{"formula": "GaBi3P4", "sg": "Pm, monoclinic", "case": "on the lattice of In3GaP4", "xc": "r²SCAN", "average nearest-neighbor distance ⟨dNN⟩ [Å]": 2.444, "⟨dNN⟩ (Bi site, 4-fold coordination) [Å]": 2.896}
{"formula": "CrPbF6", "sg": "R-3, rhombohedral", "case": "on the lattice of CaCrF6", "xc": "GGA-PBEsol", "average nearest-neighbor distance ⟨dNN⟩ [Å]": 1.903, "⟨dNN⟩ (Pb site, 6-fold coordination) [Å]": 2.441}
{"formula": "wurtzite GaP", "sg": "P63mc", "case": "+3% biaxial strain in the (11-20) plane, other dimensions held", "xc": "r²SCAN", "average nearest-neighbor distance ⟨dNN⟩ [Å]": 2.392, "minimum first-shell coordination distance d_min of P [Å]": 2.392, "first-shell P bond distance (max.) [Å]": 2.431}
{"formula": "GaCuBaGe2", "sg": "I-4m2, tetragonal", "case": "on the lattice of BaAgGaGe2", "xc": "r²SCAN", "average nearest-neighbor distance ⟨dNN⟩ [Å]": 2.840, "⟨dNN⟩ (Cu site, 4-fold coordination) [Å]": 2.668}